DFT results

SrScPt2Zn (space group I-4m2) | BEEF-vdW | E_form: -0.89 eV atom⁻¹